Simulation summary

Within GGA-PBEsol, Ta₅NbN₆ (space group I4/mmm) (remark: doubtful: the cell and its end members may not have kept one structure) is found to have an alloy formation enthalpy from the Pm3̄m parent compounds NbN and TaN of -2.109 meV per atom.
Within r²SCAN, TaNbN2 (space group Fmmm) (remark: doubtful: the cell and its end members may not have kept one structure) is found to have an alloy formation enthalpy from the Pm3̄m parent compounds NbN and TaN of -5.684 meV per atom.